Computed values

Task: estimate the LAK result for BiSbAs₂O₁₀ (P-1, triclinic) (+2% biaxial strain in the (100) plane).
Answer: computed electronic band gap 1.24 eV

Q: What does GGA-PBE give for ordered MnS₀.₅Te₀.₅ (Pm, monoclinic)?
A: The computed electronic band gap is 0.24 eV.

Task: estimate the GW (G₀W₀@PBE) result for ordered In₀.₂₅Ga₀.₇₅Se (P3m1, trigonal) (-1.5% biaxial strain in the (0001) plane).
Answer: computed electronic band gap 1.74 eV

Q: What does LDA give for NaNbSeS (P-6m2) (-1.5% uniaxial strain along [0001])?
A: The computed electronic band gap is 0.55 eV.

Task: estimate the LDA result for ordered InP₀.₂₅As₀.₅Sb₀.₂₅ (Pmm2, orthorhombic).
Answer: computed electronic band gap 0.00 eV

Task: estimate the LDA result for TaWS₃Se (P3m1, trigonal).
Answer: computed electronic band gap 0.00 eV

Task: estimate the HSE06@PBE result for ordered KTa₀.₅Nb₀.₅O₃ (Fm-3m, cubic).
Answer: computed electronic band gap 3.65 eV
Experimentally, KTa0.5Nb0.5O3 (alloy) has a band gap of 3.6 eV.

Task: estimate the optB88-vdW result for ordered In₀.₅Ga₀.₅As₀.₅Sb₀.₅ (P3m1, trigonal) (+3% shear strain between [0001] and [1-100]) (remark: doubtful: the gap is so narrow that the bands may be crossed or inverted).
Answer: computed electronic band gap 0.03 eV